Simulation summary

According to GAM, neutral V_{Li} in LiCd₂GaS₄ (lithium cadmium gallium sulfide) (space group I-42m) (32-atom host supercell) has a net spin magnetic moment per cell of 0.999 μ_B and a largest atomic spin magnetic moment of 0.146 μ_B.
At the GGA-PBEsol level, neutral V_{S} (site 1 of 2) in CsScS₂ (cesium scandium sulfide) (space group R3m) (28-atom host supercell) (remark: doubtful: the moment doesn't fit the electron count, so bands are partly filled on this k-mesh) shows a net spin magnetic moment per cell of 1.01 μ_B and a largest atomic spin magnetic moment of 0.069 μ_B.
At the GGA-PBEsol level, neutral Sb_{Sc} in Sc₂CrSbO₈ (space group Cmmm) (24-atom host supercell) shows a net spin magnetic moment per cell of 4 μ_B and a largest atomic spin magnetic moment of 1.910 μ_B.
At the GGA-PBEsol level, Cd substituting for Na in Rb2NaErF6 (space group Fm-3m) (1 in 4) shows a net spin magnetic moment per cell of 11 μ_B and a largest atomic spin magnetic moment of 2.695 μ_B.
At the GGA-PBEsol level, P substituting for O (next to 1 Ti and 3 Zn) in Zn2TiO4 (space group P4322) (1 in 16) (remark: doubtful) shows a net spin magnetic moment per cell of 0.500 μ_B and a largest atomic spin magnetic moment of 0.162 μ_B.
According to r²SCAN, neutral Liᵢ in CoMnO₃ (cobalt manganese oxide) (space group R-3) (40-atom host supercell) has a net spin magnetic moment per cell of 1 μ_B and a largest atomic spin magnetic moment of 2.707 μ_B.
At the HSE12 level, Al_{Mg} in MgV₂O₄ (magnesium vanadium oxide) (space group I4₁/amd) (sublattice concentration 1/4) (remark: not the ground state) shows a net spin magnetic moment per cell of 17 μ_B and a largest atomic spin magnetic moment of 1.828 μ_B.
According to LDA, Bi_{Pb} in Mg₂PbMnO₆ (magnesium lead manganese oxide) (space group R3) (sublattice concentration 1/4) has a net spin magnetic moment per cell of 11 μ_B and a largest atomic spin magnetic moment of 2.902 μ_B.